DFT results

| formula | system | functional | remark | result |
|---|---|---|---|---|
| gallium(III) arsenide | Ga vacancy adjacent to S incorporated on the As sublattice (VGa–SAs), charge -2, atom: As with 3 Ga at 2.42 to 2.43 Å, 2.2 Å from the defect | DFT-r2SCAN | - | Bader charge of As (ground state) -0.51 e; change in the Bader charge of As (from the perfect crystal) 0.16 e |
| bare (110) face of In0.5Ga0.5As | surface As atom (bonded to Ga and 2 In, and to Si of the adsorbate; 0.5 Å below the adsorbate-free surface's top heavy atom) beside reacted Si2Cl6 (split into Cl5Si2 (on As) and Cl (on Ga)), adsorbed at a surface density of 0.69 × 10¹⁴ per cm² | r2SCAN on r2SCAN+rVV10 geometries | the alloy is an ordered stand-in; other products may be lower | Bader charge of As (ground state) -0.89 e; Bader charge of As (with the core hole, counting its charge) -0.97 e |
| bare m-ZrO2(-111) surface | As atom (bonded to 3 H, and to Zr of the surface) of intact adsorbed AsH3, adsorbed at a surface density of 0.75 × 10¹⁴ per cm² | r2SCAN on r2SCAN+rVV10 geometries | - | Bader charge of As (ground state) 0.70 e; Bader charge of As (with the core hole, counting its charge) 0.56 e; adsorbate's gain of Bader electrons with the core hole (which overstates the charge transfer) 0.16 |
| rutile germania | Si incorporated on the Ge sublattice adjacent to As incorporated on the Ge sublattice (SiGe–AsGe), charge -1, atom: As with 6 O at 2.02 to 2.05 Å, part of the defect | DFT-r2SCAN | - | Bader charge of As (ground state) 1.91 e |